At the r2SCAN level, Sc3Sb2As in Immm shows a formation energy of -1.25 eV/atom.

According to r2SCAN, Sr2Bi2O2Te3 in C2/m has a volume of 28.7 Å³/atom.

According to r2SCAN+U, gamma-trititanium pentaoxide has a formation energy of -3.21 eV/atom. In the lab, Ti3O5 (α) shows a formation enthalpy of -2456 kJ/mol (298 K).

According to r2SCAN, the (010) facet of Ba5GeBr5 in C2/m has a work function of 1.61 eV.

At the r2SCAN level, Zn3BeS4 in I-42m shows a density of 3.81 g/cm³, an energy above competing phases of 12 meV/atom and a cohesive energy of 3.53 eV/atom.

According to r2SCAN's bands fitted to HSE06's (with spin-orbit coupling), NaInCl3 in P21 (temperature: 900, bands: hse06, carriers: electrons, doping: 19) has a band gap of the bands used, in HSE06 with spin-orbit coupling of 3.33 eV.

At the r2SCAN level, the (110) facet of HfZrTi2Sb2 in I4mm shows a surface energy of 1.30 J/m2.

According to HSE06 with spin-orbit coupling where it matters, over all directions, Ga2Ge2O7 in P2_1/c has an electron effective mass of 0.33 m_e.

At the Meep, on r2SCAN with the gap of HSE06 level, BiAs3Te6 in R3m shows a wire-grid extinction ratio at 193 nm of 7.0 dB and a wire-grid transmittance at 193 nm of 20 %.

At the HSE06, with r2SCAN's spin-orbit correction level, Mg3ZnTe4 in P-43m shows a computed band gap in the photodiode of 2.56 eV.

According to r2SCAN+rVV10, Ta5B6 in Cmmm has a bulk modulus of 310 GPa.

According to optB86b-vdW, Rb2PtCl2F4 in I4/mmm has a volume of 20.1 Å³/atom.

According to BSE on r2SCAN, LT-zirconium(IV) molybdate has a linear dichroism of the O K edge of 1.68 Mb and a depth of the O K edge's first peak under the conduction band by the Bethe-Salpeter equation of 2.1 eV.

According to r2SCAN, sodium perchlorate in Pnma has a magnetic moment of 0.00 μB/atom.

According to r2SCAN, CaCu5 in P6/mmm has a magnetic moment of 0.00 μB/atom.

According to r2SCAN+rVV10, Mg2SnF6 in P-31m has a formation energy of -3.35 eV/atom.

At the r2SCAN level, Na3AlF6 in P21/c shows an electronic permittivity by r2SCAN of 1.85.

According to r2SCAN, Rb3ScNb2O8 in P-3m1 has a formation energy of -2.81 eV/atom.

At the r2SCAN level, Nb2Ru3Zn in P-3m1 shows a magnetic moment of 0.00 μB/atom.

At the r2SCAN level, the (010) facet of wurtz-stannite Ag2CdGeS4 shows an ionization potential of 5.70 eV.

According to r2SCAN, BaZnSb2 in Pnma has a shear modulus of 22 GPa and a Young's modulus of 56 GPa.

According to r2SCAN+rVV10, wolframite InTaO4 in P2/c has a shear modulus of 77 GPa and a Young's modulus of 203 GPa.

According to ensemble Monte Carlo (on r2SCAN's valleys corrected by HSE06), pyrite-type ZnSe2 in Pa-3 (remark: with couplings borrowed from higher states) has a drift velocity of electrons at 100 kV/cm of 0.36 10⁷ cm/s.

At the r2SCAN+rVV10 level, BaLaBi in I4/mmm (remark: the magnetic order is undecided) shows a largest atomic moment of 0.41 μB, a magnetisation of 0.08 T, a size of the spin polarisation at Fermi level of 45 % and a lead of parallel spins over the best other order of 2 meV per magnetic atom.

According to r2SCAN, K2SrP4O12 in I-4 (remark: without LO-TO splitting) has a highest zone-center phonon of 1272 cm-1.

According to r2SCAN+rVV10, MgHgSn2As4 in I-4 has a lattice thermal conductivity in its best direction at 300 K by the Boltzmann equation in r2SCAN of 2.50 W/(m K).

According to r2SCAN+rVV10, Sc4Bi3 in I-43d has a magnetic moment of 0.43 μB/atom.

At the r2SCAN level, CsN in Immm shows a magnetic moment of 0.00 μB/atom.

According to r2SCAN+rVV10, Ag2HgSnSeS3 in Cm has a magnetic moment of 0.00 μB/atom.

At the r2SCAN, at 300 K with vibrations level, Hf8GeSi7 in P-1 shows a volume at 300 K with vibrations by r2SCAN of 17.22 Å³ per atom.

According to r2SCAN, Zr2PS2 in R-3m has a formation energy of -1.67 eV/atom.

According to r2SCAN, the (010) facet of Ti5VC5 in C2/m has a surface energy of 1.65 J/m2.